Computed values

LDA predicts that a neutral Ti-on-Hf antisite defect in HfTiN in #65 (24-atom cell, chemical potentials of the pure elements) (remark: doubtful: it includes the strain energy of another functional's geometry) has a defect formation energy of 0.18 eV.
revPBE predicts that a neutral S-on-Se antisite defect in ordered Mg0.5Cd0.5S0.5Se0.5 in #156 (36-atom cell, chemical potentials of the pure elements) (remark: doubtful: it includes the strain energy of another functional's geometry) has a defect formation energy of -0.31 eV.